{"formula": "clean, distorted cubic TaN(100) surface", "case": "surface Ta atom (bonded to 5 N, and to N and Si of the adsorbate; 0.4 Å below the adsorbate-free surface's top heavy atom) beside reacted SiH3(NiPr2) (split into C6H16NSi (on N and Ta) and H (on Ta)), surface coverage 0.65 nm⁻²", "xc": "RPBE ΔSCF on r2SCAN+rVV10 geometries", "remark": "its lab check passed, but had no case like this; the thin slab distorts; the surface is metastable, as it has a lower form; the slab is probably too thin, so it may be 0.4 eV off; other products may be lower", "binding energy offset of the tantalum 4f7/2 photoemission peak from the substrate's own peak [eV]": -0.08}